Relaxed structures from a DFT study of an O vacancy near the interface of amorphous La2O3 on amorphous SiO2

They can include metastable forms and reference structures, such as a clean host or a free molecule. Learned potentials proposed many of the starting structures, and made any amorphous part.

A periodic cell (La36O123Si35, charge -2, net moment 2 μB), relaxed in HSE06:
194
Lattice="11 0 0 0 11 0 0 0 26.0342" pbc="T T T"
O 5.64 8.218 0.02
Si 1.357 3.849 0.094
La 4.884 10.468 0.064
O 0.93 8.131 0.276
La 1.343 0.807 0.52
O 7.409 10.796 0.483
O 9.985 0.358 0.783
La 8.71 2.962 0.768
O 2.741 3.33 0.848
O 0.128 3.154 0.874
La 10.234 6.47 0.976
O 2.966 10.311 1.1
La 2.762 7.019 1.431
O 6.189 3.319 1.513
O 8.858 4.854 2.222
O 5.374 10.714 2.322
La 7.329 9.023 2.38
O 0.843 6.128 2.61
O 9.588 8.45 2.603
O 8.664 1.945 2.78
La 6.532 5.261 2.899
O 1.369 0.86 2.975
O 4.124 5.721 2.956
La 10.072 10.985 3.3
La 2.785 3.817 3.361
O 2.605 8.237 3.442
La 6.44 1.492 3.486
La 3.213 10.491 3.453
O 4.284 2.4 4.106
La 9.667 3.822 4.183
La 0.171 7.572 4.264
O 7.92 10.318 4.378
O 7.177 3.765 4.564
O 1.044 3.568 4.862
La 3.948 7.109 5.02
O 0.32 9.819 4.966
O 10.082 1.614 5.06
O 3.54 4.876 5.655
O 10.154 5.673 5.667
La 1.196 1.472 5.795
O 6.2 1.286 5.883
O 2.979 10.767 5.935
La 5.389 3.522 6.13
La 7.237 8.662 6.116
O 1.772 7.349 6.16
La 8.419 1.009 6.491
La 1.371 5.088 6.746
O 5.11 8.245 6.947
La 1.328 9.453 7.062
O 8.635 3.092 7.609
La 8.726 5.622 7.603
La 4.811 10.73 7.583
O 10.506 0.011 7.688
O 1.384 2.778 7.767
O 8.703 7.91 7.764
O 7.327 10.378 7.775
O 6.21 4.945 8.194
O 4.926 2.109 8.29
O 10.838 5.287 8.595
O 2.765 10.18 8.662
O 2.863 5.449 8.864
La 4.82 6.82 8.998
La 9.234 9.779 9.134
La 10.472 2.945 9.237
La 6.943 2.996 9.269
La 3.092 3.006 9.359
O 5.096 9.171 9.875
O 8.888 1.389 10.075
O 8.559 4.502 10.174
La 1.128 6.157 10.387
O 0.037 8.499 10.488
O 1.111 3.749 10.757
La 2.933 9.909 10.843
O 2.653 1.3 10.962
O 6.119 6.611 11.119
O 3.154 7.319 11.125
O 8.476 9.841 11.432
O 4.152 3.848 11.534
O 6.49 2.421 11.597
La 6.358 8.883 11.666
La 8.008 5.37 12.097
La 8.507 1.17 12.207
Si 5.361 3.213 12.424
O 4.872 10.598 12.444
La 1.976 2.656 12.565
La 10.277 8.773 12.609
La 4.238 6.141 12.717
O 10.689 6.296 12.66
O 0.006 1.503 13.011
O 1.558 9.734 13.052
O 8.828 3.399 13.246
O 5.989 4.482 13.191
O 1.975 5.091 13.255
O 4.587 2.138 13.425
O 8.199 7.608 13.368
Si 4.737 0.532 13.719
Si 0.587 5.654 13.841
O 5.684 7.723 13.879
O 9.514 10.715 14.009
Si 10.599 0.816 14.424
O 3.346 0.217 14.495
Si 2.048 10.228 14.486
O 6.096 0.392 14.635
Si 7.131 7.765 14.576
Si 9.463 3.52 14.705
O 10.764 4.51 14.67
O 0.946 6.845 14.95
O 0.88 0.135 15.198
O 9.945 2.072 15.291
O 3.538 6.391 15.42
O 2.495 8.923 15.365
O 7.344 9.172 15.378
O 8.309 4.143 15.689
O 7.417 6.628 15.713
Si 2.234 7.388 15.745
Si 6.709 10.549 15.88
O 5.671 4.782 16.19
Si 7.267 5.172 16.363
Si 4.257 5.443 16.578
O 7.826 0.414 16.676
O 3.143 4.322 16.944
O 5.467 10.268 16.883
O 2.108 7.352 17.364
O 1.008 2.88 17.725
O 4.506 6.428 17.837
Si 8.309 1.179 18.004
O 7.637 5.193 17.96
O 9.918 1.344 18.116
O 7.61 2.629 18.136
Si 2.409 3.551 18.161
Si 3.362 7.437 18.399
Si 5.203 9.9 18.421
O 3.94 8.919 18.519
O 3.44 2.403 18.622
Si 10.787 2.558 18.746
O 9.807 3.848 18.876
Si 8.185 3.964 18.861
O 6.547 9.191 19.023
O 4.839 0.245 19.24
O 7.853 0.399 19.329
O 1.976 4.559 19.36
Si 3.783 1.327 19.775
O 2.913 6.93 19.834
Si 7.611 9.962 19.981
O 2.44 0.565 20.247
O 0.387 2.19 20.212
O 9.062 9.266 20.181
O 7.686 4.051 20.389
Si 2.51 5.537 20.53
O 4.427 2.171 20.993
Si 1.125 1.028 21.088
O 3.81 4.796 21.112
O 0.312 8.219 21.137
O 0.071 10.819 21.158
Si 10.261 9.434 21.284
O 6.83 10.175 21.359
O 1.463 5.957 21.695
Si 4.419 3.524 21.877
Si 7.487 3.794 21.971
Si 1.312 7.513 22.207
O 2.818 8.141 22.169
O 5.908 3.897 22.303
O 7.99 2.319 22.44
O 1.67 1.557 22.512
O 9.539 9.409 22.707
O 8.224 4.937 22.808
Si 6.297 10.071 22.851
O 4.744 9.673 22.995
O 3.569 3.279 23.225
Si 3.833 8.382 23.392
O 6.386 0.512 23.567
O 7.168 8.976 23.636
O 4.809 7.151 23.715
O 0.792 7.793 23.697
Si 2.483 2.166 23.798
Si 7.552 1.627 23.861
O 8.98 7.106 23.929
Si 8.743 8.677 23.886
Si 8.282 5.671 24.257
O 8.817 0.854 24.531
O 1.395 2.988 24.674
O 3.002 8.703 24.744
O 3.356 1.273 24.808
O 6.783 5.951 24.825
O 0.923 10.335 24.754
O 6.967 2.695 24.876
Si 1.313 8.821 24.924
Si 5.477 6.861 25.209
O 9.175 9.287 25.306
O 9.145 4.937 25.354
La 4.904 3.559 25.784
Si 8.856 10.81 25.831
O 1.31 5.423 25.995
O 4.521 5.829 25.996

A periodic cell (La72O247Si70, charge +2), relaxed in HSE06:
389
Lattice="11 11 0 -11 11 0 0 0 26.0342" pbc="T T T"
La -6.284 10.509 0.033
O 0.987 8.105 0.12
O 5.393 8.097 0.087
O 4.477 16.857 0.056
Si 1.377 3.683 0.204
Si 1.441 14.79 0.209
O -5.398 8.189 0.283
O 0.817 19.06 0.252
O 1.284 5.254 0.403
O 7.142 10.58 0.441
La 1.18 11.691 0.371
O -3.739 10.888 0.494
La -9.925 11.531 0.531
La -0.543 17.095 0.626
La -2.484 13.96 0.747
O 0.098 2.852 0.755
O -1.183 11.446 0.813
La -2.217 3.116 0.907
O 2.848 10.243 0.924
O 2.694 3.126 1.034
La -0.612 6.605 0.992
O 9.682 11.219 1.019
O 2.753 14.187 0.983
O 0.067 14.456 1.015
O -8.126 10.11 1.133
La 2.951 7.304 1.314
O -4.818 14.329 1.544
La 2.779 18.286 1.451
O 6.012 14.557 1.663
O 5.137 11.211 2.059
O -2.191 16.037 2.09
O -2.005 5.018 2.409
La -3.9 9.181 2.387
La 6.307 9.164 2.375
O -5.763 10.835 2.368
O -1.694 8.289 2.49
O 0.785 17.176 2.556
La -4.378 5.638 2.725
O 1.149 6.715 2.711
O 4.134 5.803 2.817
O 1.132 11.642 2.776
O -10.022 11.446 2.926
O -2.379 13.097 2.898
La -4.471 16.344 2.882
O 4.215 17.048 2.935
O 8.574 13.205 2.981
O 4.047 8.671 3.057
La 3.199 10.826 3.268
La -1.011 11 3.313
La 2.519 4.263 3.358
La 3.198 15.025 3.363
La -7.939 10.707 3.459
La 9.726 11.13 3.481
La -4.591 12.628 3.494
La 6.341 12.734 3.495
O 2.626 19.366 3.553
La -0.811 14.912 3.8
O 7.327 10.433 3.922
O 6.51 7.451 4.028
O -4.598 7.722 4.029
O -3.255 10.508 4.179
O -4.285 4.327 4.432
La -0.308 7.361 4.373
O 4.002 13.133 4.37
O -7.678 13.318 4.355
La 0.375 18.463 4.395
O -4.403 14.939 4.537
O -1.204 20.041 4.637
La -1.808 3.855 4.674
O 1.373 14.762 4.669
O 0.696 4.145 4.933
La -6.836 7.311 5.02
La 4.06 7.306 4.953
O -0.6 12.742 4.957
O -0.633 9.479 5.217
O -0.861 1.597 5.27
O -0.762 16.578 5.482
O 3.555 5.086 5.582
O 3.779 16.085 5.603
La 1.402 1.856 5.68
O -1.886 6.186 5.677
La 7.664 8.652 5.726
O 2.669 10.545 5.67
La 1.562 12.665 5.661
O 6.989 12.977 5.725
O -8.564 10.739 5.811
O -4.763 12.426 5.802
O 1.639 7.435 5.916
La -3.309 8.619 5.972
O 1.868 18.413 6.237
La -2.405 12.097 6.307
La -5.804 14.478 6.268
La 5.508 14.662 6.323
O 5.217 8.171 6.796
O -5.539 8.366 6.83
La 1.614 16.128 6.79
La 1.61 5.297 6.921
La 1.179 9.473 6.988
La 8.681 12.127 7.01
La 1.389 20.476 7.316
O 7.375 10.274 7.449
O -2.111 3.462 7.57
O -3.437 10.524 7.646
O 1.716 13.804 7.633
O -2.201 13.959 7.623
La -2.127 16.408 7.603
O -2.486 18.624 7.674
O 1.51 2.914 7.786
La 4.973 10.285 7.795
La -5.823 10.589 7.795
O 10.436 10.574 7.799
O -0.329 11.368 7.825
La -2.238 5.878 8.016
O -2.13 8.132 7.985
O -4.715 15.813 8.003
O -4.682 5.097 8.174
O 5.184 13.115 8.276
O -5.963 12.99 8.393
O -0.009 16.149 8.511
O 2.819 9.76 8.596
O 0.018 5.516 8.696
O -8.003 10.035 8.711
O 2.993 16.397 8.831
O 3.063 5.46 8.866
La 5.081 6.738 8.997
La -6.128 6.873 9.11
La 9.074 9.319 9.099
La -0.288 13.643 9.078
La -1.667 10.014 9.219
La -0.407 3.208 9.326
La -3.896 13.899 9.293
La 3.273 13.915 9.376
La 7.042 14.128 9.369
La -7.785 13.951 9.457
O 5.47 9.078 9.673
O -5.629 9.221 9.836
O 8.859 12.58 9.815
O -2.477 15.587 10.06
O -1.999 12.387 10.156
O -2.313 4.615 10.277
La 1.172 17.017 10.397
O -0.14 19.233 10.398
La 1.349 6.222 10.563
O 0.4 8.679 10.656
O 1.195 14.646 10.672
O 1.271 3.786 10.802
O 2.582 12.205 10.825
La 2.658 9.795 10.87
La -7.872 9.94 10.94
O -8.261 12.276 11.015
O -4.798 6.585 11.131
O 6.213 6.622 11.142
O 3.291 18.309 11.058
O 3.315 7.372 11.202
O 8.48 9.868 11.366
O -2.405 9.834 11.479
O 4.254 14.779 11.489
O -4.415 13.408 11.601
O 6.587 13.374 11.607
O -6.766 14.836 11.565
La 6.356 8.902 11.745
La -4.477 8.838 11.755
La 8.66 12.161 12.064
La -2.883 16.377 12.073
La -2.915 5.369 12.285
La -2.41 12.185 12.328
O 4.749 10.519 12.424
O -5.971 10.598 12.409
Si 5.43 14.143 12.431
Si -5.537 14.205 12.435
La 2.012 13.589 12.524
O -0.321 17.222 12.633
La -0.708 19.717 12.576
La 2.086 2.669 12.658
O -0.265 6.307 12.682
La -0.646 8.789 12.739
La 4.296 17.096 12.739
La 4.362 6.135 12.823
O 0.102 1.506 12.945
O -9.374 9.642 12.959
O 0.103 12.45 13.097
O 1.995 16.066 13.105
O 2.027 5.135 13.219
O 1.571 9.713 13.167
O -2.063 14.399 13.229
O 6.026 15.425 13.203
O -4.899 15.478 13.181
O -2.124 3.337 13.269
O -2.774 18.669 13.346
O -2.75 7.603 13.417
O -6.315 13.124 13.429
O 4.612 13.062 13.374
Si -6.166 11.513 13.703
Si 4.717 11.453 13.715
Si 0.632 16.606 13.789
Si 0.638 5.653 13.862
O -5.249 7.653 13.893
O 5.739 7.752 13.92
O 9.574 10.722 13.869
O -1.437 10.701 14.074
Si -0.325 0.785 14.349
Si -8.884 10.146 14.402
O -7.605 11.166 14.369
Si -0.34 11.788 14.52
O -0.171 4.467 14.637
Si -3.822 7.719 14.645
Si 7.198 7.793 14.606
Si 2.079 10.2 14.604
O 3.348 11.217 14.55
O 6.074 11.273 14.608
O -4.825 11.354 14.626
Si -1.468 3.462 14.729
Si -1.461 14.512 14.712
O -0.123 15.453 14.658
O 1.022 17.816 14.849
O 0.986 6.826 14.981
O -10.063 11.046 15.094
O -0.938 2.016 15.261
O -8.404 8.85 15.271
O 0.901 11.086 15.323
O -1.032 13.058 15.319
O 3.572 6.344 15.421
O 2.545 8.887 15.45
O -3.631 9.129 15.425
O 7.423 9.18 15.429
O 3.584 17.288 15.387
O -2.607 4.089 15.728
O -3.509 6.553 15.73
O -2.625 15.152 15.654
O -3.507 17.617 15.678
Si 2.299 18.325 15.689
Si 2.28 7.343 15.8
Si -4.271 10.515 15.91
Si 6.736 10.549 15.907
O -5.275 15.76 16.115
O 5.738 15.724 16.203
Si -3.687 16.164 16.327
Si -3.67 5.106 16.417
Si 4.308 5.377 16.566
O 7.835 11.521 16.596
Si 4.3 16.348 16.573
O -3.176 11.372 16.727
O -5.569 10.242 16.832
O 3.205 4.235 16.91
O 3.205 15.201 16.909
O 5.565 10.265 16.985
O 2.125 18.295 17.295
O 2.169 7.248 17.413
O 0.989 2.865 17.701
O 1.039 13.798 17.691
O 4.585 6.352 17.821
O 4.498 17.346 17.83
O -3.34 16.198 17.919
O -3.332 5.151 18.016
Si -2.709 12.167 18.047
Si 8.315 12.181 17.986
O -1.081 1.351 18.102
Si 2.404 3.514 18.124
O -3.38 13.633 18.116
Si 2.447 14.454 18.131
O -1.098 12.306 18.154
O 7.601 13.608 18.254
Si 3.45 7.35 18.42
Si -5.831 9.859 18.37
Si 3.355 18.373 18.361
O 3.979 8.85 18.508
O -7.071 8.854 18.463
Si 5.231 9.85 18.502
O 3.454 13.309 18.648
O -7.616 13.357 18.659
Si -0.203 13.54 18.708
Si -0.205 2.543 18.759
O -1.156 14.851 18.782
Si -2.775 14.973 18.808
O -1.187 3.822 18.966
Si -2.806 3.942 18.966
O -4.468 9.186 18.964
O 6.525 9.108 19.175
O -6.216 11.186 19.196
O 7.874 11.286 19.231
O 1.956 4.578 19.261
O 2.026 15.493 19.307
O 4.815 11.16 19.357
O -3.22 11.428 19.383
Si -7.248 12.259 19.78
Si 3.758 12.265 19.84
O 2.882 17.894 19.801
O 3.088 6.815 19.871
Si 7.657 9.919 20.008
Si -3.462 9.962 19.972
O 0.412 2.147 20.215
O 9.094 9.214 20.243
O -2.007 9.288 20.192
O 0.382 13.225 20.193
O -8.568 11.5 20.322
O 2.397 11.541 20.329
O -3.24 15.078 20.344
O -3.302 4.058 20.508
Si 2.469 5.469 20.496
Si 2.521 16.479 20.476
O -6.539 13.062 20.99
O 0.283 8.303 21.057
Si -9.887 11.998 21.129
Si 1.058 12.058 21.093
O 4.371 13.136 21.068
O 3.832 15.783 21.103
O 3.57 4.588 21.238
O -0.033 10.887 21.192
O 0.372 19.211 21.166
Si -0.801 9.478 21.268
O -4.293 10.085 21.343
Si -0.715 20.391 21.345
O 0.043 21.808 21.262
O 6.98 10.299 21.417
O 1.372 5.991 21.568
O 1.455 16.869 21.641
Si -6.596 14.396 21.885
Si 4.375 14.511 21.91
Si -3.553 14.873 21.899
O 2.802 8.176 22.037
Si -3.55 3.816 22.085
Si 1.29 7.54 22.062
O -5.136 14.955 22.163
Si 1.337 18.406 22.182
O 2.862 19.003 22.219
O 5.859 14.842 22.412
O 1.549 12.627 22.533
O -3.048 13.437 22.482
O -9.364 12.562 22.566
O 7.995 13.376 22.627
O -1.499 9.392 22.712
O -2.927 16.092 22.735
Si -4.774 10.085 22.849
Si 6.348 10.108 22.848
O -1.424 20.283 22.78
O 4.783 9.699 22.902
O -2.901 4.99 22.969
O -6.321 9.678 23.111
Si 3.842 8.408 23.226
O -7.244 14.026 23.322
O 3.468 14.337 23.254
Si -7.167 8.327 23.445
O -4.679 11.559 23.494
O 4.816 7.186 23.605
O 0.803 7.749 23.581
O 6.359 11.525 23.646
O -3.888 9.037 23.694
O 7.158 8.978 23.669
O 0.798 18.606 23.693
O -6.1 7.191 23.843
Si -3.566 12.705 23.84
Si -8.514 13.103 23.845
Si 2.404 13.196 23.783
Si -2.31 8.734 23.911
Si 7.522 12.639 24.003
Si -2.276 19.643 23.962
O -2.056 7.167 24.058
O -2.047 18.067 24.142
Si -2.834 16.646 24.241
Si -2.728 5.73 24.393
O 3.003 8.769 24.576
O 0.833 10.293 24.621
O -2.304 11.961 24.567
O 1.558 3.143 24.677
O -10.17 10.19 24.692
O 8.742 11.82 24.701
O 3.294 12.241 24.728
O -8.048 8.597 24.792
Si 1.314 8.801 24.752
O 1.345 13.893 24.823
O -7.817 12.127 24.923
O -4.221 13.708 24.891
O -4.281 16.965 24.935
Si 1.251 19.687 24.87
O -4.17 6.013 25.132
Si 5.337 6.819 25.123
O 6.944 13.666 25.081
O -1.971 15.739 25.216
O -1.91 9.386 25.33
Si -5.536 6.889 25.356
O 9.116 9.255 25.395
O -1.821 5.018 25.482
O 4.305 5.778 25.796
La 4.683 10.583 25.787
Si -2.295 10.89 25.831
La 4.881 14.605 25.812
Si 8.636 10.72 25.945
La -6.257 14.524 25.85
O 1.564 16.351 25.968

A periodic cell (La72O247Si70, charge +1, net moment 1 μB), relaxed in HSE06:
389
Lattice="11 11 0 -11 11 0 0 0 26.0342" pbc="T T T"
La 4.826 10.533 0.018
O 4.585 16.779 0.036
Si 1.321 3.844 0.071
Si 1.417 14.81 0.079
O -5.316 8.135 0.247
O 0.976 8.213 0.229
O 5.636 8.181 0.217
O 0.925 19.119 0.328
O -3.579 10.728 0.538
O 7.38 10.896 0.482
La -9.664 11.804 0.484
La 1.318 11.794 0.512
La -2.274 3.059 0.819
O 2.727 3.378 0.818
O -1.04 11.4 0.843
La -2.222 13.896 0.76
O 0.128 3.186 0.948
La -0.571 6.489 0.87
O 9.935 11.39 0.879
O 0.136 14.2 0.858
O 2.76 14.275 0.883
La -0.668 17.323 0.877
O -7.901 10.475 1.043
O 2.956 10.264 1.13
La 2.9 7.476 1.445
La 2.795 17.984 1.397
O 6.222 14.355 1.547
O -5.077 14.493 1.55
O -2.111 5.053 2.247
La 7.286 9.149 2.216
O -2.127 15.791 2.184
O 5.34 10.745 2.31
O -5.539 10.709 2.42
O 1.09 6.345 2.535
O -1.851 18.849 2.45
La -3.756 9.091 2.591
La -4.408 16.464 2.59
O 0.915 17.104 2.586
O -1.438 8.487 2.659
La -4.508 5.397 2.822
O -2.54 12.988 2.837
O 8.682 13.133 2.946
O 4.299 6.088 2.95
O -9.715 11.619 2.956
O 1.273 11.893 2.965
O 4.102 16.692 2.961
La 2.834 4.268 3.199
O -8.148 8.31 3.333
La -0.963 10.984 3.338
La -4.811 12.797 3.318
La -7.731 10.527 3.373
La 10.056 11.172 3.378
La 6.412 12.586 3.43
La 2.703 14.839 3.397
O 2.789 8.492 3.513
La 3.212 10.775 3.522
O -4.654 7.547 4.046
O 7.798 10.395 4.028
O 4.091 13.204 4.089
O -7.226 13.373 4.132
La -1.315 4.009 4.246
La 0.203 7.639 4.263
La -1.513 14.832 4.274
La -0.072 18.379 4.256
O -4.125 15.307 4.42
O -4.028 4.199 4.579
O -3.073 10.176 4.56
O 1.087 3.976 4.667
O 0.908 14.675 4.896
La -7.051 7.13 4.971
La 4.04 7.319 5.043
O 0.285 9.845 5.009
O -0.987 12.622 5.049
O -0.573 1.734 5.059
O -0.637 20.47 5.162
La 1.721 1.816 5.432
O 3.635 5.093 5.599
O -4.612 12.726 5.557
O 3.539 15.909 5.621
O -1.205 16.808 5.607
O -0.967 5.878 5.682
O 6.544 12.578 5.73
O -8.22 10.672 5.838
La 1.133 12.494 5.81
La 7.82 8.741 5.982
O 1.646 18.369 5.986
O 1.844 7.426 6.117
O 2.981 10.78 6.096
La -3.622 8.474 6.168
La 5.383 14.514 6.205
La -5.596 14.713 6.207
La -2.695 11.965 6.425
La 8.671 12.127 6.447
O 5.543 8.422 6.521
La 1.482 5.199 6.773
La 1.435 16.121 6.784
O -5.825 8.164 6.892
La 1.112 20.532 6.944
La 1.408 9.47 7.134
O 7.563 10.401 7.513
O 1.671 2.81 7.558
O -2.14 3.109 7.64
O -3.747 10.292 7.633
O -2.32 14.096 7.571
La 5.04 10.446 7.711
O 1.515 13.787 7.691
La -6.25 10.382 7.818
O -0.332 11.274 7.795
La -2.236 16.649 7.847
La -2.124 5.63 7.885
O -2.16 7.949 7.932
O -2.078 18.957 7.861
O -4.732 4.942 8.037
O 10.557 11.244 7.95
O -4.734 16.007 8.073
O -5.916 13.033 8.221
O 5.086 13.023 8.297
O -0.014 5.212 8.627
O -8.341 9.725 8.591
O -0.108 16.202 8.589
O 3.092 9.425 8.683
O 2.889 16.353 8.829
O 2.948 5.363 8.865
La -0.276 2.56 9.04
La -6.206 6.731 9.069
La -0.429 13.728 9.09
La 4.856 6.865 9.157
La -1.684 9.902 9.189
La 9.226 9.835 9.256
La -7.754 13.909 9.308
La 3.189 13.889 9.322
La -3.973 13.962 9.28
La 7.077 13.972 9.282
O 5.709 9.033 9.629
O -5.926 9.114 9.79
O -2.131 12.366 10.047
O -2.567 4.693 10.15
O 8.914 12.421 10.095
O -2.501 15.588 10.153
La 1.267 5.885 10.461
O 0.212 8.953 10.525
La 1.148 16.982 10.454
O 1.193 3.577 10.645
O 0.154 19.687 10.621
O 1.118 14.628 10.685
La -8.369 9.71 10.841
O -8.415 12.147 10.773
O 2.514 12.148 10.778
La 2.553 9.769 10.882
O -4.967 6.597 11.146
O 3.248 7.285 11.117
O 3.117 18.207 11.116
O 6.082 6.564 11.194
O -2.56 9.833 11.407
O 8.474 9.862 11.506
O -6.833 14.762 11.488
O 4.132 14.755 11.471
O -4.484 13.364 11.579
O 6.515 13.391 11.561
La -4.698 8.873 11.681
La 6.365 8.877 11.741
La -3.036 5.379 12.161
La -2.474 12.162 12.244
La -2.989 16.347 12.167
La 8.548 12.189 12.269
O -6.234 10.492 12.45
O 4.697 10.466 12.386
Si -5.633 14.139 12.402
Si 5.344 14.139 12.376
La 2.029 2.51 12.484
La 1.972 13.558 12.496
O -0.341 6.308 12.598
O -0.357 17.24 12.648
La -0.771 8.787 12.652
La -0.731 19.766 12.717
La 4.272 6.092 12.806
La 4.218 17.087 12.787
O 0.049 1.486 13.043
O 1.904 5.039 13.092
O -9.466 9.719 13.119
O 1.483 9.659 13.132
O 0.032 12.45 13.056
O -2.173 3.403 13.246
O -5.028 15.405 13.189
O 5.927 15.413 13.171
O 1.916 16.016 13.17
O 4.561 13.027 13.322
O -2.175 14.359 13.274
O -2.853 7.629 13.356
O -6.429 13.048 13.36
O -2.835 18.588 13.375
Si -6.288 11.447 13.718
Si 4.667 11.422 13.66
Si 0.564 5.641 13.773
Si 0.559 16.602 13.826
O -5.349 7.704 13.88
O 5.676 7.664 13.951
O -1.505 10.694 14.013
O 9.53 10.73 14.04
Si -0.375 0.819 14.47
Si 2.016 10.175 14.55
O -7.665 11.196 14.537
O 3.279 11.201 14.475
O 6.041 11.247 14.545
Si -0.405 11.774 14.473
O -0.264 4.547 14.648
Si 7.134 7.729 14.629
Si -3.905 7.757 14.595
Si -8.957 10.204 14.556
O -4.912 11.327 14.608
Si -1.541 3.53 14.715
Si -1.545 14.483 14.745
O -0.25 15.479 14.687
O 0.983 6.831 14.854
O 0.956 17.813 14.896
O -1.036 2.091 15.292
O -10.121 11.12 15.26
O 0.839 11.06 15.267
O -1.063 13.031 15.316
O 3.522 6.315 15.406
O -8.518 8.884 15.406
O 2.531 8.879 15.389
O -3.683 9.146 15.415
O 7.368 9.144 15.405
O 3.514 17.338 15.423
O -2.714 4.118 15.689
O -3.604 6.586 15.682
Si 2.236 7.337 15.73
O -2.697 15.097 15.726
O -3.538 17.585 15.738
Si 2.215 18.342 15.758
Si -4.318 10.533 15.905
Si 6.688 10.522 15.86
O -5.322 15.764 16.194
O 5.646 15.751 16.188
Si -3.76 5.144 16.369
Si -3.729 16.138 16.405
Si 4.257 5.403 16.595
O 7.77 11.483 16.59
Si 4.229 16.394 16.598
O -3.212 11.414 16.698
O 5.482 10.236 16.897
O -5.566 10.27 16.9
O 3.157 4.277 16.968
O 3.107 15.279 16.952
O 2.083 7.286 17.342
O 2.075 18.284 17.372
O 0.991 2.873 17.715
O 4.495 6.421 17.826
O 0.948 13.885 17.762
O 4.473 17.381 17.854
O -3.39 5.173 17.959
Si 8.279 12.168 17.96
O -3.385 16.16 18.002
O -1.113 1.345 18.057
Si -2.734 12.155 18.05
Si 2.399 3.51 18.173
O -1.127 12.332 18.161
O -3.443 13.599 18.212
O 7.571 13.605 18.194
Si 2.371 14.521 18.179
Si 3.336 7.421 18.378
Si -5.83 9.865 18.433
Si 5.184 9.867 18.432
Si 3.33 18.396 18.411
O -7.092 8.88 18.501
O 3.897 8.909 18.484
O -7.593 13.341 18.634
O 3.395 13.359 18.623
Si -0.242 2.541 18.717
Si -0.254 13.541 18.799
O -1.214 3.834 18.867
Si -2.833 3.956 18.873
Si -2.868 14.937 18.931
O -4.483 9.145 19.022
O -1.25 14.813 18.985
O 6.488 9.128 19.091
O 4.833 11.218 19.246
O 7.866 11.292 19.235
O -6.191 11.189 19.29
O 1.98 4.514 19.382
O -3.185 11.348 19.364
O 1.978 15.53 19.39
O 2.886 6.92 19.816
Si -7.257 12.276 19.795
Si 3.77 12.295 19.774
O 2.892 17.913 19.861
Si -3.408 9.894 19.983
Si 7.609 9.908 19.974
O 0.347 2.148 20.184
O -1.946 9.217 20.181
O 9.041 9.184 20.222
O 0.387 13.162 20.248
O -8.599 11.515 20.272
O 2.441 11.52 20.264
O -3.309 4.097 20.409
Si 2.526 5.52 20.517
O -3.415 15.052 20.451
Si 2.505 16.512 20.554
O -6.632 13.142 21.02
O 4.417 13.153 20.989
O 3.859 4.808 21.079
O 0.338 8.202 21.125
Si -9.931 11.994 21.072
Si 1.126 11.988 21.095
O 0.06 10.791 21.172
O 3.803 15.783 21.159
O 0.345 19.208 21.187
O 0.006 21.795 21.171
Si -0.738 9.399 21.268
Si -0.752 20.386 21.307
O -4.18 10.052 21.386
O 6.899 10.229 21.381
O 1.513 5.948 21.715
O 1.468 16.929 21.735
Si -6.643 14.508 21.872
Si 4.422 14.495 21.882
Si -3.513 3.841 21.982
Si -3.595 14.831 22.032
Si 1.361 7.512 22.176
O 2.877 8.14 22.16
Si 1.335 18.48 22.244
O 2.861 19.082 22.249
O 5.907 14.872 22.328
O -5.171 14.818 22.427
O -9.408 12.526 22.51
O 1.693 12.497 22.529
O 8.042 13.391 22.479
O -2.999 13.413 22.569
O -1.457 9.369 22.701
O -2.833 5.01 22.844
O -2.955 16.062 22.842
O -1.446 20.338 22.753
Si -4.675 10.033 22.885
Si 6.341 10.131 22.856
O 4.78 9.74 22.989
O -6.228 9.652 23.131
O -7.576 14.335 23.186
O 3.6 14.22 23.254
Si 3.884 8.437 23.365
Si -7.139 8.342 23.47
O -4.583 11.496 23.562
O 6.438 11.565 23.595
O 0.846 7.832 23.67
O -3.801 8.981 23.741
O 7.162 9.025 23.696
O 0.81 18.755 23.744
O -6.118 7.156 23.837
O 4.894 7.248 23.768
Si 2.513 13.101 23.795
Si -8.586 13.155 23.763
Si -2.213 8.68 23.92
Si -3.467 12.636 23.925
Si 7.594 12.693 23.882
O -1.953 7.113 24.038
Si -2.269 19.7 23.955
O -2.061 18.126 24.139
Si -2.673 5.679 24.304
Si -2.784 16.681 24.323
O -2.194 11.88 24.609
O 8.867 11.937 24.57
O 1.316 2.905 24.708
O 3.05 8.778 24.724
O 0.947 10.393 24.718
O 1.429 13.905 24.701
O -7.981 8.649 24.829
O -10.064 10.3 24.802
O 3.389 12.224 24.836
O -7.64 12.313 24.759
Si 1.349 8.88 24.856
O 7.006 13.74 24.926
O -4.115 5.991 25.01
O -4.106 13.61 25.014
O -4.232 16.962 25.05
Si 1.321 19.781 24.959
Si -5.467 6.846 25.318
Si 5.436 6.895 25.279
O -1.746 9.312 25.326
O -1.904 15.841 25.329
O -1.788 4.91 25.365
O 9.15 9.363 25.362
La -6.208 14.616 25.634
Si 8.848 10.894 25.849
La 4.92 14.527 25.78
O 1.246 5.405 25.895
Si -2.141 10.798 25.873
O 1.417 16.382 25.936
O 4.412 5.893 26.003
La -6.033 10.465 26.026
